| formula | symmetry | system | theory | remark | energy of formation [eV per atom] | experimental value |
|---|---|---|---|---|---|---|
| magnesium cadmium mercury telluride (MgCd$_2$Hg$_2$Te$_5$) | Imm2 | - | PBEsol | - | -0.37 | - |
| Y$_4$Ag$_3$Zn intermetallic | P4/mmm | - | PET-OMat-S (machine-learned potential) | - | -0.36 | - |
| yttrium sesquiselenide | Fddd | - | PET-MAD-S 1.6 (machine-learned potential) | - | -2.21 | - |
| WPd$_5$Pt$_3$ intermetallic | Imm2 | - | r2SCAN | - | -0.18 | - |
| Hf2AlB6 | P6/mmm | - | PBEsol | - | -0.68 | - |
| manganese palladium telluride (MnPdTe$_4$) | C2/m | - | HSE06 | doubtful: it includes the strain energy of another functional's geometry | -0.30 | - |
| magnesium yttrium sulfide (MgY$_8$S$_4$) | I4/m | - | PBEsol | - | -1.30 | - |
| In$_2$GaAl$_2$P$_3$Sb$_2$ | C2 | - | r2SCAN | - | -0.36 | - |
| β-magnesium molybdate | C2/m | - | PBEsol | - | -2.34 | formation enthalpy = -335.5 kcal/mol (298 K) |
| RbAgHgSe2 | C2/m | - | SevenNet-0 (machine-learned potential) | doubtful: it relaxed to a cell whose proportions differ from the given one's by over 8% | -0.53 | - |
| Sc3Pd2PtSn3 | P-6 | - | TM | doubtful: it includes the strain energy of another functional's geometry | -0.96 | - |
| GeSSe | Pmm2 | two-dimensional crystal, number of layers: 1 | rVV10 | - | -0.18 | - |
| HfTaFe2Ga10 | I4/mmm | - | PBEsol | - | -0.26 | - |
| ordered Sn$_{0.25}$Ge$_{0.75}$ | Cmcm | - | vdW-DF3-opt1 | doubtful: it includes the strain energy of another functional's geometry | 0.03 | - |
| MgZnSi$_2$Sb$_2$As$_2$ | C2 | - | mBEEF | - | -0.15 | - |
| europium indium iridium germanide (EuIn$_2$Ir$_4$Ge$_4$) | I$\bar{4}$2m | - | PBEsol | - | -0.51 | - |